Compound & Space group & System & Method & Remark & Result \\
\hline
intermetallic PdPtNi6 & P-6m2 & non-spin-polarized & r2SCAN-L & - & average volume per atom 11.9 A^3/atom \\
cadmium mercury magnesium selenide CdHg3MgSe5 & Imm2 & pressure: 4.5 GPa & DFT-r2SCAN & - & d_max from Cd to its first coordination shell 2.594 Å; dilatation ΔV/V -7.259 % \\
Rh5Sn3 & Cmmm & -3.6% biaxial strain in the (001) plane, other dimensions held & HLE17 & - & density of states within about 0.2 eV of the Fermi energy 0.656 states/eV per atom \\
titanium tantalum vanadium nitride Ti2TaVN2 & P4mm & - & DFT-r2SCAN & - & density of states within about 0.2 eV of the Fermi energy 0.476 states/eV per atom \\
BaSr3O8 & Pmm2 & +2.25% shear strain between [001] and [100] & TASK & - & median optical transition energy 11.73 eV \\
Pd4Cu5 & Immm & - & DFT-HSE06 & - & density of states within about 0.2 eV of the Fermi energy 0.239 states/eV per atom \\
Ca3Al3Ge2NbO14 & P321 & - & DFT-PBEsol & - & static dielectric constant 23.2 \\
BaSiTe3 & C2/m & - & DFT-PBEsol & doubtful & average high-frequency dielectric constant 10.02; static refractive index n(0) averaged over directions 3.165 \\
NbW3Mo & Fmm2 & at 6 GPa & DFT-r2SCAN & - & lattice parameter a 3.163 Å; unit-cell parameter b 4.477 Å; lattice parameter c 22.47 Å; crystal density 15.45 g/cm^3; ⟨dNN⟩ 2.719 Å; min. Mo–1NN distance 2.709 Å \\
scandium telluride ScTe2 & Immm & - & DFT-HSE06 & - & calculated band gap Eg 0.00 eV \\
Sn2HgC3N6 & C2/m & - & DD-r2SCANH & - & calculated smallest direct gap 2.867 eV \\
Na5AgAs2S8 & Pm & - & DFT-HSE06 & - & calculated band gap Eg 2.89 eV \\